Calculated properties

- polar orthorhombic (Pca21) Hf₀.₅Zr₀.₅O₂ with Sn on 18.8% of the cation sites, σ = 0, Hf₁₃Zr₁₃Sn₆O₆₄ SQS (one configuration), homogeneous P reversal through P4_2/nmc: r²SCAN+rVV10 mean travel of the anions relative to the cations 0.512 Å, effective charge of an anion over its travel -1.91 e
- Y,Ta-codoped polar orthorhombic HfO₂ (Pca2₁) with 3.12% Y and 3.12% Ta on the cation sites, σ = 0, Hf₃₀YTaO₆₄ SQS (one configuration), homogeneous P reversal through P4_2/nmc: r²SCAN+rVV10 mean travel of the anions relative to the cations 0.572 Å, effective charge of an anion over its travel -1.95 e